DFT results

crystal	symmetry	functional	theoretical least direct gap [eV]
Mg2Cr3TiS8	R-3m	HSE06	1.61